At the DFT (PBEsol) level, IrIn5 (space group #140) shows a crystallographic density D_x of 9.60 g/cm³, an energy relative to competing phases of 28 meV atom⁻¹ and a density of states at the Fermi energy of 0.46 per eV per atom.